formula & space group & case & theory & remark & result \\
\hline
Li$_{4}$NpO$_{5}$ & I4/m, tetragonal & - & r2SCAN meta-GGA & - & density 5.86 g/cm³; energy above the lowest-energy combination of other phases -32 meV atom⁻¹; cohesive energy E$_{c}$ 5.11 eV per atom \\
TcAs & P2$_{1}$3, cubic & - & r2SCAN meta-GGA & - & density 9.36 g/cm³; energy above the lowest-energy combination of other phases 57 meV atom⁻¹; cohesive energy E$_{c}$ 4.78 eV per atom \\
FeOCl-type ZrNBr & - & - & the Bethe-Salpeter equation (on r2SCAN's bands) & - & Bethe-Salpeter binding energy E$_{b}$ of the first singlet exciton 0.298 eV; energy separation from S$_{1}$ to the first bright excitonic state 0.000 meV; first bright exciton's total oscillator strength 0.53 per nm³; lowest bright exciton oscillator strength for optimally polarised light 1.6 per nm³ \\
Sc$_{2}$Ge$_{2}$O$_{7}$ & I$\bar{4}$2d, tetragonal & - & HSE06 hybrid DFT & - & calculated direct gap E$_{g}$^dir 5.72 eV \\
CaMgPd & Pnma, orthorhombic & - & r2SCAN meta-GGA & - & V/N 22.4 Å³ per atom \\
In$_{2}$SiF$_{6}$ & C2/m, monoclinic & - & G0W0@r2SCAN (with r2SCAN's spin-orbit coupling added) & - & calculated direct bandgap E$_{g}$,dir (G0W0 with SOC) 6.05 eV; lowest direct bandgap relative to the fundamental bandgap (one-shot GW with spin-orbit interaction) 0.43 eV \\
pyrochlore Pb$_{2}$Nd$_{2}$O$_{7}$ & - & temperature: 300 & Boltzmann equation in r2SCAN & - & average lattice thermal conductivity at 300 K (r2SCAN) 6.36 W/(m·K); r2SCAN BTE phonon thermal conductivity κ$_{ph}$ in the direction of poorest heat conduction at 300 K 6.36 W/(m·K); r2SCAN Boltzmann-transport lattice thermal conductivity anisotropy (highest/lowest direction) at 300 K 1.00; r2SCAN average phonon linewidth-to-frequency ratio at 300 K 3.5 %; proportion of κ$_{L}$ due to wave-like phonon tunnelling at 300 K (Boltzmann equation, r2SCAN) 8 % \\
Cs$_{2}$CrVBr$_{6}$ & I4/mmm, tetragonal & - & r2SCAN+U+rVV10 & - & largest atomic magnetic moment 3.58 μB; net magnetization 0.00 T; energy gain of the FM state over the most stable alternative spin configuration -20.2 meV per magnetic atom \\
Pa3Ru6Ga5 & Immm & - & r2SCAN meta-GGA & the magnetic order is undecided & total magnetic moment per atom 0.05 μ_B/atom \\
Mg$_{3}$ZnO$_{4}$ & Pm$\bar{3}$m, cubic & - & r2SCAN meta-GGA & - & ε$_{∞}$ 3.43; frequency of the softest optical mode at the Brillouin-zone center 189 cm⁻¹; highest optical phonon frequency for q → 0 including the nonanalytic term 675 cm⁻¹; 1/ε$_{∞}$ − 1/ε_0 0.2101 \\
InOI & Pmmn, orthorhombic & start: r²SCAN & GW (G0W0@r2SCAN) & - & calculated VBM–CBM gap 2.65 eV \\
NaTeO$_{3}$ & Ima2, orthorhombic & - & r2SCAN meta-GGA & - & V/N 15.7 Å³ per atom \\
CaHf(BO$_{3}$)$_{2}$ & R$\bar{3}$, rhombohedral & - & r2SCAN meta-GGA & - & V/N 11.2 Å³ per atom \\
CaSnN2 & P63/mmc & - & r2SCAN meta-GGA & - & average electron effective mass 0.22 m_e \\
K$_{3}$AuSn$_{4}$ & Pmmn, orthorhombic & - & r2SCAN+rVV10 & - & density 4.66 g/cm³; cohesive energy E$_{c}$ 2.93 eV per atom \\
LiSr$_{2}$ReN$_{4}$ & I$\bar{4}$, tetragonal & - & GGA-PBE & - & formation energy from the elements -0.69 eV per atom \\
ZrSn2S6 & P-3m1 & - & r2SCAN meta-GGA & without LO-TO splitting & top zone-centre optical mode 357 cm⁻¹ \\
Li$_{2}$PtBi & F$\bar{4}$3m, cubic & - & r2SCAN+rVV10, for the best-conducting or the mean polarisation & above a zero of ε1 at 2.04 eV that is too damped to count & first plasmon energy E$_{p}$ (best-conducting or mean polarisation) 12.94 eV \\
KAuO$_{2}$ & Pmmm, orthorhombic & temperature: 300 & r2SCAN meta-GGA & - & maximum directional lattice thermal conductivity at 300 K from the Boltzmann transport equation with r2SCAN 30.04 W/(m·K); smallest principal value of the lattice thermal conductivity tensor at 300 K calculated with the r²SCAN functional 2.08 W/(m·K); κ$_{ph}$ anisotropy (most conductive over least conductive direction) at T = 300 K in r2SCAN 14.4; Tr(κ$_{L}$)/3 of the isotopically pure material at 300 K (BTE, r2SCAN functional) 11.65 W/(m·K); r2SCAN average phonon linewidth-to-frequency ratio at 300 K 2.3 %; proportion of κ$_{L}$ due to wave-like phonon tunnelling at 300 K (Boltzmann equation, r2SCAN) 1 % \\
Ca$_{3}$Ag$_{3}$TlP$_{2}$ & P$\bar{6}$2m, hexagonal & - & PBEsol, quasi-harmonic to first order & - & direction-averaged linear CTE at 300 K from PBEsol 18.6 10⁻⁶/K; average Grüneisen parameter at 300 K (PBEsol) 1.96 \\
spinel Y2CdSe4 & Fd-3m & - & DD-r2SCANH with spin-orbit coupling & - & energy by which the lowest direct gap exceeds the band gap with the DD-r2SCANH functional 0.00 eV \\
Na3PO4 & I-42m & - & r2SCAN+rVV10 & without LO-TO splitting & top zone-centre optical mode 1006 cm⁻¹ \\
LaMg$_{3}$Zn$_{2}$ & P6/mmm, hexagonal & - & GGA-PBEsol & - & formation energy from the elements -0.15 eV per atom \\
Bi$_{2}$UO$_{6}$ & P$\bar{3}$m1, trigonal & - & r2SCAN meta-GGA & - & formation energy from the elements -2.21 eV per atom \\